First-principles data

Within DFT (r2SCAN), Sc5Pd9Si7 (P-6, hexagonal) is found to have a Drude plasma energy ħΩ_p of 1.31 eV, an rms electron group velocity at E_F of 1.89 ×10⁵ m/s, a product of electrical resistivity ρ and carrier mean free path λ of 58.8 ×10⁻¹⁶ Ω m², a minimum plasma frequency of 1.19 eV, a maximum Drude plasma frequency of 1.54 eV and a ρλ product along the best axis of 42.0 ×10⁻¹⁶ Ω m².